a-Al0.68Si0.32O1.66 was studied in r2SCAN+rVV10 (remark: a learned potential made the glass; this method failed its lab check; its conductivities tend to be low), where its Allen-Feldman thermal conductivity (600 K) equals 1.47 W/(m K).